First-principles data

Formula & Case & Theory & Remark & Result \\
\hline
Si(001)-(2×1) slab with the remaining surface sites passivated by hydrogen & band of the Si-Si stretch of SiH2 bonded to two Si (mixed with the Si-Si stretch of SiH3 bonded to Si; one mode per cell) at the reacting site after the step Si2H6(g) → Si2H5* + H* (at the two atoms of one dimer (bare Si and bare Si)), 2.4 nm² cell & r2SCAN+rVV10 & not checked against measurements; the product may have lower forms & per-cell infrared absorption intensity for light polarized normal to the surface 0.2 km/mol \\
Q³ α-cristobalite SiO2(101) surface (4.9 SiOH nm⁻²) & band of the O-H stretch of weakly hydrogen-bonded OH bonded to Si (one mode per cell) at the reacting site after the step Y-O-H* + HfCl4 → Y-O-HfCl3* + HCl (earlier: YCp3 binds at O-H and loses Cp as CpH, then H2O replaces the grafted group's Cp with OH, releasing CpH (twice)), 1.6 nm² cell & PBEsol & not checked against measurements; another conformer than in r2SCAN+rVV10; one OH had gained or lost an atom beforehand, which the equation doesn't show; the product may have lower forms; rough, from few k-points & integrated IR absorption intensity per cell, summed over both in-plane polarisations 310 km/mol \\
β-Si3N4(0001) with 6.0 NH2 and 6.0 NH per nm² & band of the scissor of NH2 bonded to Hf (mixed with the scissor of NH2 bonded to Hf and Si; 2 modes per cell) at the reacting site after the step N-HfCl2(NH2)* + NH3 → N-HfCl(NH2)2* + HCl (earlier: HfCl4 binds at N-H and loses Cl as HCl, then NH3 replaces the grafted group's Cl with NH2, releasing HCl), 1.5 nm² cell & rev-vdW-DF2 & not checked against measurements; the product may have lower forms & per-cell infrared absorption intensity for light polarized normal to the surface 27 km/mol \\
hydroxylated m-HfO2(-111) with 2.3 terminal and 2.3 bridging OH groups per nm² & band of the Si-O stretch of O bonded to Hf and Si (one mode per cell) at the reacting site after the step O-H* + Si(nPr)Cl3 → O-Si(nPr)Cl2* + HCl, 1.3 nm² cell & r2SCAN+rVV10 & not checked against measurements; the product may have lower forms & per-cell infrared absorption intensity for light polarized normal to the surface 78 km/mol \\